Simulation summary

Cs2Ni3PdTe4(3 1 1) slab (C222), slab: large by r²SCAN -> *OH adsorption energy ΔE from r2SCAN 0.64 eV, *OOH adsorption energy ΔE from r2SCAN 3.68 eV, ΔEad(OH) − ΔEad(OOH) from DFT with r²SCAN -3.04 eV
ordered K0.25Na1.75BaMgP2O8 (P1) by r²SCAN -> bulk modulus B0 87 GPa
Y7HfN8 (Fm-3m) by r²SCAN -> atomic volume 14.2 Å3/atom
Hf4Sn2N3 (C2/m) by r²SCAN -> signed distance to the hull of all other phases (positive above) 88 meV/atom, Fermi-level density of states 0.26 per eV per atom
BaAg2TiTe4 (I-42m) by r2SCAN+rVV10 -> formation enthalpy -0.76 eV atom⁻¹
W3MnIr4 (P2/m) by r²SCAN -> formation enthalpy -0.32 eV atom⁻¹
Ba2Au12Ge7(02-21) slab (P-3) by r²SCAN (remark: perhaps lowered by a distortion) -> specific surface energy 0.59 J/m2
InHf4S8 (P-3m1) by r²SCAN -> computed Eg 0.00 eV